[DFT (r2SCAN)] iron solute at the Σ5 (310)[001] coincidence-site-lattice symmetric tilt boundary in bcc molybdenum, substitutional at the most open Mo site, one solute per 0.78 nm² (remark: this method missed its lab check): segregation energy relative to a substitutional site in bulk Mo (negative = favorable segregation) = -0.01 eV